According to RPBE ΔSCF on r²SCAN+rVV10 geometries, a C atom (bonded to 3 H and N; one of 2 alike) of intact adsorbed HNMe2 on bare Co(0001) (coverage 1.19 per nm²) (remark: its lab check passed, but had no case like this) has a C 1s BE (vs. EF, one-point calibration to experiment) of 285.71 eV.